With PBEsol+SOC, we obtain for Ta5Pd2 (space group I4/mmm) a calculated energy band gap of 0.00 eV. Calculations on Pd2Ag3 (space group R-3m) with AM05 yield a calculated energy band gap of 0.00 eV.